{"formula": "VTiZrN₃", "sg": "P3m1, No. 156", "xc": "r²SCAN", "density of states within about 0.2 eV of the Fermi level [states/eV per atom]": 0.510}
{"formula": "Ta2WGe2", "sg": "P4/mbm", "case": "-1.5% biaxial strain in the (001) plane", "xc": "mBEEF", "density of states within about 0.2 eV of the Fermi level [states/eV per atom]": 0.512}
{"formula": "Sc₄C₂SbAs", "sg": "P-6m2, No. 187", "xc": "GGA-PBEsol", "density of states within about 0.2 eV of the Fermi level [states/eV per atom]": 0.289}
{"formula": "ordered In₀.₅Al₀.₅BP₂", "sg": "P3m1, No. 156", "case": "biaxially strained by -1.5% in the (0001) plane", "xc": "SCAN+rVV10", "density of states within about 0.2 eV of the Fermi level [states/eV per atom]": 0.117, "energy relative to the unstrained cell [meV/atom]": 5.675, "mean in-plane stress, positive in tension [GPa]": -3.430}
{"formula": "InPd₄Au", "sg": "Cmmm, No. 65", "xc": "vdW-DF-cx", "density of states within about 0.2 eV of the Fermi level [states/eV per atom]": 0.411}
{"formula": "GaNi₂Ti", "sg": "P4/mmm, No. 123", "case": "biaxially strained by +1.6% in the (001) plane", "xc": "r²SCAN", "density of states within about 0.2 eV of the Fermi level [states/eV per atom]": 0.779, "mean Fermi velocity [10⁵ m/s]": 2.537, "energy relative to the unstrained cell [meV/atom]": 4.600, "mean in-plane stress, positive in tension [GPa]": 3.624}
{"formula": "Sc₄La₂As₂S", "sg": "Cm, No. 8", "case": "biaxially strained by -2.4% in the (001) plane", "xc": "rMS-RPBEl", "density of states within about 0.2 eV of the Fermi level [states/eV per atom]": 0.863}
{"formula": "Ru₃Mo₂", "sg": "P3m1, No. 156", "case": "uniaxial strain ε = +1.5% along [0001]", "xc": "GGA-PBEsol", "density of states within about 0.2 eV of the Fermi level [states/eV per atom]": 0.918, "energy relative to the unstrained cell [meV/atom]": 4.605, "uniaxial stress, positive in tension [GPa]": 7.000}
{"formula": "Al₆CuRu₂", "sg": "Immm, No. 71", "xc": "HSE", "density of states within about 0.2 eV of the Fermi level [states/eV per atom]": 0.358}
{"formula": "Mg₃TiZr₂", "sg": "P4/mmm, No. 123", "xc": "HSE12s", "density of states within about 0.2 eV of the Fermi level [states/eV per atom]": 0.557}
{"formula": "CuNi₄Pt₃", "sg": "I4/mmm, No. 139", "case": "P = 5 GPa", "xc": "rMS-RPBEl", "density of states within about 0.2 eV of the Fermi level [states/eV per atom]": 1.179, "spin polarisation near the Fermi level [%]": -62.20, "largest spin moment on one atom [μB]": 0.754}
{"formula": "Pd₅Co", "sg": "R32, No. 155", "xc": "MS-PBEl", "density of states within about 0.2 eV of the Fermi level [states/eV per atom]": 1.250, "spin polarisation near the Fermi level [%]": -72.65, "largest spin moment on one atom [μB]": 2.338}